First-principles data

| formula | symmetry | theory | result |
|---|---|---|---|
| O4PTi | Pnma, no. 62 | r²SCAN+U | shortest P–O bond length 1.52 Å; shortest Ti–O bond length 1.93 Å |
| As8O18Th | C2/c, no. 15 | r2SCAN | shortest As–O bond length 1.66 Å; shortest Th–O bond length 2.38 Å |
| Cu2MgI4 | P-42m | r²SCAN+rVV10 | shortest Cu–I bond length 2.61 Å; shortest Mg–I bond length 2.73 Å |
| CoFeAlO4 | P41 | r²SCAN+U | shortest Fe–O bond length 1.89 Å; shortest Al–O bond length 1.90 Å; shortest Co–O bond length 2.04 Å |
| ScNbZn6 | P4/mmm | r2SCAN | shortest Nb–Zn bond length 2.76 Å; distance between nearest zinc atoms 2.76 Å; shortest Sc–Zn bond length 2.80 Å |
| Ti3Ni2Rh2 | C2/m | r2SCAN | shortest Ti–Ni bond length 2.45 Å; shortest Ti–Rh bond length 2.53 Å |
| Ag3AsS4 | P-43n, no. 218 | r2SCAN | shortest As–S bond length 2.19 Å; shortest Ag–S bond length 2.62 Å |
| TiPdGe (titanium palladium germanide) | P-62m, no. 189 | r2SCAN | shortest Pd–Ge bond length 2.48 Å; shortest Ti–Ge bond length 2.72 Å |
| Cd3(SeO3)2Cl2 | C2/m | r2SCAN | shortest Se–O bond length 1.69 Å; shortest Cd–O bond length 2.24 Å; shortest Cd–Cl bond length 2.62 Å |
| RhPdGe2 | Pmc21 | r2SCAN | shortest Rh–Ge bond length 2.45 Å; shortest Pd–Ge bond length 2.49 Å |
| Au2InBi | Pm | r2SCAN | shortest Au–Bi bond length 2.87 Å; shortest Au–In bond length 2.90 Å |
| TaRh6Be5 | Immm | r2SCAN | shortest Rh–Be bond length 2.40 Å; shortest Ta–Rh bond length 2.54 Å |
| La3Co2Ga3 intermetallic | C2/m, no. 12 | r2SCAN | shortest Co–Ga bond length 2.40 Å; shortest La–Co bond length 2.48 Å; shortest La–Ga bond length 3.23 Å; distance between nearest gallium atoms 3.31 Å |
| FeMoO4 (iron molybdenum oxide) | P2_1/c, no. 14 | r²SCAN+U | shortest Mo–O bond length 1.75 Å; shortest Fe–O bond length 2.02 Å |
| Ce2AlGe6 (cerium aluminum germanide) | C2/m, no. 12 | r2SCAN | distance between nearest germanium atoms 2.48 Å; shortest Al–Ge bond length 2.53 Å; shortest Ce–Ge bond length 3.13 Å |
| Hf6Pd7Ga16 | Fm-3m | r2SCAN | shortest Pd–Ga bond length 2.52 Å; shortest Hf–Ga bond length 2.82 Å |
| Ca2AlTiO5 (calcium aluminum titanium oxide) | Cc, no. 9 | r²SCAN+U | shortest Al–O bond length 1.74 Å; shortest Ti–O bond length 1.94 Å; shortest Ca–O bond length 2.30 Å |
| KPbHgCl5 (potassium lead mercury chloride) | C2/c, no. 15 | r²SCAN+rVV10 | shortest Hg–Cl bond length 2.49 Å; shortest Pb–Cl bond length 2.79 Å; shortest K–Cl bond length 3.06 Å |
| RhPdAs (rhodium palladium arsenide) | F-43m, no. 216 | r2SCAN | shortest Pd–As bond length 2.50 Å; shortest Rh–As bond length 2.50 Å |
| TaMnRu2 | Fm-3m | r2SCAN | shortest Mn–Ru bond length 2.68 Å; shortest Ta–Ru bond length 2.68 Å |
| Ba2PdAu4Ge3 | P-4m2 | r2SCAN | shortest Au–Ge bond length 2.59 Å; shortest Pd–Au bond length 2.70 Å; shortest Ba–Pd bond length 3.46 Å |
| BaRu4Sn6 intermetallic | I-42m, no. 121 | r2SCAN | shortest Ru–Sn bond length 2.59 Å; shortest Ba–Sn bond length 3.44 Å |
| C12H12N4O2S | P-1, no. 2 | r²SCAN+rVV10 | shortest H–N bond length 1.01 Å; shortest C–H bond length 1.08 Å; shortest O–N bond length 1.24 Å; shortest C–N bond length 1.33 Å; distance between nearest carbon atoms 1.39 Å; shortest C–S bond length 1.74 Å |
| NaBaAlF6 (sodium barium aluminum fluoride) | Pna2_1, no. 33 | r2SCAN | shortest Al–F bond length 1.79 Å; shortest Na–F bond length 2.29 Å; shortest Ba–F bond length 2.60 Å |
| FeNiPtCu intermetallic | I-4m2, no. 119 | r2SCAN | shortest Fe–Ni bond length 2.58 Å; shortest Fe–Pt bond length 2.58 Å; shortest Ni–Cu bond length 2.58 Å |
| Br8S9Ta4 | I4mm, no. 107 | r²SCAN+rVV10 | distance between nearest sulfur atoms 2.06 Å; shortest Ta–S bond length 2.46 Å; shortest Ta–Br bond length 2.48 Å |
| Sr2AgFe2N3 (strontium silver iron nitride) | C2/c, no. 15 | r2SCAN | shortest Fe–N bond length 1.86 Å; shortest Ag–N bond length 2.21 Å; shortest Sr–N bond length 2.58 Å |
| C6H14O5 | P2_1, no. 4 | r²SCAN+rVV10 | shortest H–O bond length 0.98 Å; shortest C–H bond length 1.09 Å |
| Mn24Co5 intermetallic | P1, no. 1 | r2SCAN | distance between nearest manganese atoms 2.23 Å; shortest Mn–Co bond length 2.56 Å |
| Y2Ni3 intermetallic | Fdd2, no. 43 | r2SCAN | distance between nearest nickel atoms 2.40 Å; shortest Y–Ni bond length 2.81 Å |
| Pd6GaAl intermetallic | P4/mmm, no. 123 | r2SCAN | shortest Pd–Al bond length 2.73 Å; distance between nearest palladium atoms 2.73 Å; shortest Pd–Ga bond length 2.74 Å |
| C22H22Ag2N8O6S2 | P-1, no. 2 | r²SCAN+rVV10 | shortest N–H bond length 1.02 Å; shortest C–H bond length 1.07 Å; shortest C–N bond length 1.33 Å; distance between nearest carbon atoms 1.37 Å; shortest O–S bond length 1.46 Å; shortest Ag–N bond length 2.10 Å |